First-principles data

Calculations on the gas-phase reaction SeMe(SMe) → SeMe + SMe with PBE0-D3(BJ) yield a reactant Se-S distance to the leaving group of 2.173 Å, a summed Wiberg-Mayer bond order to the departing ligand of 1.02, a relaxed force constant of the dissociating bond of 239 N/m, a Q_Bader(L), L = leaving ligand, reactant geometry of -0.12 e and a vertical electronic dissociation energy (unrelaxed fragments) of 259 kJ/mol.